Q: What does DFT (LDA) give for In4Al5Ga3P6As6 [P1, #1]?
A: The conduction-band effective mass is 0.12 m_0.

Task: estimate the SG4 result for TlCdInBr6 [P312, #149] (remark: doubtful).
Answer: conduction-band effective mass 0.57 m_0

Q: What does MS-PBEl give for MnRhCl6 [C2, #5] (remark: doubtful)?
A: The conduction-band effective mass is 2.90 m_0.

Q: What does DFT (r2SCAN) give for ordered Mg0.4Zn0.6O [C2, #5]?
A: The conduction-band effective mass is 0.28 m_0.

Task: estimate the DFT (PBEsol) result for MgZrIrIn [F-43m, #216].
Answer: conduction-band effective mass 1.07 m_0

Q: What does DFT (r2SCAN) give for Rb2NaAs [P63/mmc, #194]?
A: The conduction-band effective mass is 0.14 m_0.

Q: What does DFT (PBEsol) give for Na4Al3GaP4H4 [Cm] (remark: doubtful)?
A: The conduction-band effective mass is 0.38 m_0.

Q: What does DFT (r2SCAN) give for Ca2AlGaO5 [P1, #1]?
A: The conduction-band effective mass is 0.40 m_0.

Q: What does hybrid DFT (HSE06) give for CsRbTe3 [Cmc21, #36]?
A: The conduction-band effective mass is 0.40 m_0.

Task: estimate the DFT (PBEsol) result for In3AsS3 [Cm] (remark: doubtful: the gap is so narrow that the bands may be inverted).
Answer: conduction-band effective mass 0.09 m_0

Task: estimate the DFT (r2SCAN) result for SnC5Si2 [I-4].
Answer: conduction-band effective mass 0.55 m_0

Q: What does rMS-RPBEl give for YScAl2O6 [Pmn21] (remark: doubtful)?
A: The conduction-band effective mass is 5.62 m_0.